an isolated W atom adsorbed on Ru(0001) covered by two pseudomorphic Mo overlayers was studied in r²SCAN+rVV10 (remark: the adatom is partly embedded, or the surface buckles under it; the added element's arrangement is assumed), where its nearest-neighbor Mo distance at the lowest-energy site equals 2.41 angstrom, its zad − z_top(clean) at the lowest-energy site equals 1.77 angstrom, its net Bader charge at the lowest-energy adsorption site equals -0.11 e and its magnitude of the adatom's Hirshfeld magnetic moment (spin only) at the lowest-energy site equals 0.00 Bohr magnetons.
an isolated W atom adsorbed on Ta(110) covered by two pseudomorphic Mo overlayers was studied in r²SCAN+rVV10 (remark: the added element's arrangement is assumed), where its adatom–Mo bond length (shortest) at the lowest-barrier diffusion transition state equals 2.34 angstrom, its saddle-point height over the outermost atom of the clean surface, lowest-energy hopping path equals 1.76 angstrom, its net atomic charge from Bader analysis at the saddle of the easiest hop equals -0.21 e and its magnitude of the Hirshfeld atomic spin population N↑ − N↓ of the adatom at the easiest hop's saddle point equals 0.00 Bohr magnetons.